DFT-r2SCAN predicts that americium dioxide (I41/amd, no. 141) (remark: doubtful) has a mean density of states in a window of roughly ±0.2 eV centred on E_F of 0.393 states/eV per atom and a spin polarization near the Fermi level of 100 %.